DFT results

Within hybrid DFT (HSE06), Cu₄CoSnSiS₇ in P1 (remark: not the ground state) is found to have a calculated band gap of 1.72 eV.